First-principles data

Calculations on the cleavage of adsorbed CHOH into adsorbed COH and one H adatom on the Si-terminated (021) face of TiSi2 in the C49 structure (lattice constants ordered a < c < b) with RPBE//rev-vdW-DF2 yield an intrinsic activation energy of the surface step, from the adsorbed reactant of 0.86 eV.

With rev-vdW-DF2, we obtain for the surface reaction CH3N(C)CH2CH2NCH_ads → CH3N(C)CH2CH2N_ads + CH_ads at the Al/Ni-terminated (110) surface of NiAl (remark: this method missed its lab check) an intrinsic activation energy of the surface step, from the adsorbed reactant of 0.99 eV.

Calculations on breakdown of CHCHC* into CHC* and CH* on an Rh(111) surface carrying a preadsorbed N layer of 4.0 atoms per nm² (supercell area of 1.01 nm²) with rev-vdW-DF2 (remark: this method missed its lab check on clean surfaces' barriers) yield an intrinsic activation energy of the surface step, from the adsorbed reactant of 1.23 eV, a reverse activation energy relative to the separately adsorbed products of 0.96 eV and a transition-state destabilization relative to the clean surface, both energies referenced to the gas (positive = less stable) of 0.48 eV.

With RPBE//rev-vdW-DF2, we obtain for the surface dissociation step CoCl2* + * → CoCl* + Cl* on Co/Si-terminated CoSi(100) an intrinsic activation energy of the surface step, from the adsorbed reactant of 0.50 eV and a transition-state level on the energy profile, with the gas-phase reactant as zero of -2.11 eV.

Calculations on the Al(CH3)F* fragmentation step giving AlF* + CH3* on an Mo(111) slab with rev-vdW-DF2 (remark: this method missed its lab check) yield an intrinsic activation energy of the surface step, from the adsorbed reactant of 0.49 eV.

Calculations on the elementary step AlH3(N(CH3)3)* → AlH2(N(CH3)3)* + H* over the Al/Co-terminated CoAl(110) slab with RPBE//rev-vdW-DF2 (remark: it probably has a faster way to split) yield an intrinsic activation energy of the surface step, from the adsorbed reactant of 0.04 eV and a transition-state level on the energy profile, with the gas-phase reactant as zero of -2.44 eV.

With rev-vdW-DF2, we obtain for the SiF(CH3)3* fragmentation step giving SiF(CH3)2* + CH3* on an Ru(0001) slab (remark: this method missed its lab check) an intrinsic activation energy of the surface step, from the adsorbed reactant of 0.79 eV and a transition-state level on the energy profile, with the gas-phase reactant as zero of 0.33 eV.

With rev-vdW-DF2, we obtain for the reaction Ti(CH3CH(CH3)O)3(NH)* → Ti(CH3CH(CH3)O)2(NH)* + CH3CH(CH3)O* on N/Ti-terminated TiN(100) (remark: this method missed its lab check) an intrinsic activation energy of the surface step, from the adsorbed reactant of 1.32 eV.

Calculations on SiH3 loss from the ring (cyclo[CH(SiH3)CHCHCHCH]* → (Cp)* + SiH3*) on the Si-terminated (011) face of IrSi with axes b < a < c with RPBE//rev-vdW-DF2 (remark: a much lower path may exist; it probably has a faster way to split) yield an intrinsic activation energy of the surface step, from the adsorbed reactant of 2.44 eV and a transition-state level on the energy profile, with the gas-phase reactant as zero of 1.99 eV.

With RPBE//rev-vdW-DF2, we obtain for SiCl2CH3(a) → CH3(a) + SiCl2(a) at the Si-terminated NbSi2(10-12) surface an intrinsic activation energy of the surface step, from the adsorbed reactant of 1.11 eV.

With rev-vdW-DF2, we obtain for CH3C(CH)CH3* → CH3C(C)CH3* + H* on the Si-terminated TaSi2(10-12) surface (remark: this method missed its lab check) an intrinsic activation energy of the surface step, from the adsorbed reactant of 0.92 eV.

With rev-vdW-DF2, we obtain for cyclo[CH2CH2CH2CH2CHCH]_ads → cyclo[CH2CH2CH2CHCHCH]_ads + H_ads at the tungsten (110) surface (remark: this method missed its lab check) an intrinsic activation energy of the surface step, from the adsorbed reactant of 0.22 eV and a transition-state level on the energy profile, with the gas-phase reactant as zero of -1.63 eV.